DFT results

B2 LiPd / PET-OMAD-S (machine-learned potential) / incompressibility 82 GPa
SnInBiSe in P3m1 / PET-OMAD-S+D3(BJ) (machine-learned potential) / incompressibility 40 GPa
FrAu3S2 in P-3m1 / PET-MAD-S 1.6 (machine-learned potential) / incompressibility 11 GPa
SrMoAsO6 in P312, No. 149 / PET-OMat-S (machine-learned potential) / incompressibility 96 GPa